First-principles data

compound, symmetry, functional, result
NiPdTe3 (nickel palladium telluride), Cmc21, r2SCAN, interband contribution to ε2 at 3 eV 9.6; interband contribution to ε2 at 5 eV 5.3
Hf-Nb-Ru compound HfNbRu2, Pmma, r2SCAN, minimum niobium–ruthenium bond distance d_min 2.72 Å; minimum hafnium–ruthenium bond distance d_min 2.74 Å
Ni3OF5, P1, r2SCAN+U, energy above the convex hull 69 meV per atom; crystal density 4.80 g/cm^3
K2Bi(IO3)5, Aem2, r2SCAN, number of 3p electrons per potassium atom in filled states 6.0; occupied K 3p band center relative to the valence band maximum -11.35 eV; number of 6s electrons per bismuth atom in filled states 1.9; occupied Bi 6s band center relative to the valence band maximum -7.67 eV; number of 6p electrons per bismuth atom in filled states 1.2; occupied Bi 6p band center relative to the valence band maximum -3.99 eV
YbGa2Ge3 (ytterbium gallium germanide), Cmc21, r2SCAN, computed Eg 0.0 eV
Zr-V compound Zr2V17, R-3m, r2SCAN, on-site magnetic moment m_Zr -0.05 μB
RaEuTa2O7, Immm, r2SCAN, enthalpy of formation -3.3 eV per atom
LiBa4Sb3O12, Im-3m, GW (G₀W₀@r2SCAN), computed Eg 4.0 eV